Calculated properties

Task: estimate the one-shot HSE06 on r2SCAN+rVV10 orbitals and geometries result for an unsupported (-111) nanosheet comprising 2 cationic layers of m-ZrO2 (P21/c) (bare) (remark: not checked against measurements; the k-mesh can miss a band edge).
Answer: ionisation potential averaged over the two faces 7.53 eV, χ (mean of both faces) 2.15 eV and theoretical band-gap energy (counting any surface states) 5.37 eV